{"formula": "intermetallic YSc3Ir2", "sg": "Pmc21, no. 26", "xc": "r²SCAN", "resistivity–mean free path product along the worst axis [×10⁻¹⁶ Ω m²]": 27.8}
{"formula": "KCaZnBr5 (potassium calcium zinc bromide)", "sg": "C2/c, no. 15", "xc": "HSE06", "calculated band-gap energy [eV]": 5.08}